Computed values

r²SCAN gives Ag2PtCl6 (P-31m) a net magnetic moment μ of 0.0 μ_B/atom.